Simulation summary

Crystal, Space group, System, Functional, Remark, Result
In2Ti3, R-3m, -, PET-OMat-S (machine-learned potential), -, lowest zone-centre optic mode frequency (negative when imaginary) 112.4 cm^-1
BiSO, I4/mmm, -, SevenNet-0 (machine-learned potential), -, lowest zone-centre optic mode frequency (negative when imaginary) 57.85 cm^-1
hexagonal close-packed lutetium, -, "+1.5% strain along the [11-20] axis, no transverse cell relaxation", DFT-PBEsol, -, lowest zone-centre optic mode frequency (negative when imaginary) 72.78 cm^-1
B8AsP3Sb4, C2, -, PET-OMAD-S (machine-learned potential), -, lowest zone-centre optic mode frequency (negative when imaginary) 102.0 cm^-1
ZrSr2O2S2, I4/mmm, -, DFT (LDA), -, lowest zone-centre optic mode frequency (negative when imaginary) 84.02 cm^-1; ε_∞ (isotropic average) 5.736; long-wavelength refractive index n_∞ averaged over polarisation directions 2.395; optical birefringence (extraordinary minus ordinary) 0.132; energy at which optical absorption first reaches 10 per micrometre 2.977 eV; reflectance at 589 nm 21.61 %
Hf5Zn2Al, I4/mmm, -, DFT-PBEsol, -, lowest zone-centre optic mode frequency (negative when imaginary) 87.68 cm^-1
C10H4Br2N4S4, P21/c, 4 GPa, r2SCAN+D3(BJ), -, lowest zone-centre optic mode frequency (negative when imaginary) 41.88 cm^-1
NiFePt2, Imm2, -, EAM (force field), doubtful: it relaxed to a cell whose proportions differ from the given one's by over 8%, lowest zone-centre optic mode frequency (negative when imaginary) 58.88 cm^-1
Mn2B3, Cmcm, spins ferromagnetic, DFT-PBEsol, -, lowest zone-centre optic mode frequency (negative when imaginary) 144.0 cm^-1
Co4Cu5Pt, P3m1, -, MACE-MPA-0 (machine-learned potential), -, lowest zone-centre optic mode frequency (negative when imaginary) 30.36 cm^-1
SrCu2Se2, P-3m1, -, MACE-MPA-0+D3(BJ) (machine-learned potential), -, lowest zone-centre optic mode frequency (negative when imaginary) 49.26 cm^-1
Ni2PtFeCo2, P4mm, -, MACE-MPA-0 (machine-learned potential), -, lowest zone-centre optic mode frequency (negative when imaginary) 79.98 cm^-1